DFT results

Q: What does DD-PBE0 on HSE06 geometries give for La on Hf's site next to Mg on Hf's site in HfZrO4 in Pc (polar orthorhombic phase, Hf and Zr in alternate (001) planes, charge 0, spin 1/2, about C1 symmetry, nucleus: Zr with 7 O at 2.05 to 2.27 Å, 2.09 Å from the atom with the most spin) (remark: a lower, rearranged state exists; the isotropic part is numerically unsure by about 3 MHz; the isotropic part lacks core polarization)?
A: The isotropic ⁹¹Zr hyperfine coupling a is 13.2 MHz.

Q: What does PBEsol on HSE06 geometries give for the (H(i)–Sc(Zr)) defect complex in monoclinic ZrO2 (charge -1, spin 1/2, about C1 symmetry, nucleus: Zr with 7 O at 2.04 to 2.29 Å, 3.39 Å from the atom with the most spin) (remark: hardly checked against measurements for such a metal; this charge is never the stable one; much of the isotropic part may be the PAW potential's error; the isotropic part is numerically unsure by about 3 MHz; the orbital term is left out, and may be large; the isotropic part lacks core polarization)?
A: The isotropic ⁹¹Zr hyperfine coupling a is 8.58 MHz.